Computed values

Within PBEsol, Si: silicon with 3 H added and 1 Si removed, in charge state +1, structure d4749e is found to have an E − E_start of -2.23 eV. Within DFT (r2SCAN), CaMgSi [Pnma] is found to have a density of 2.25 g/cm³, a formation energy with respect to competing phases of -80 meV per atom and a cohesion energy of 3.33 eV per atom.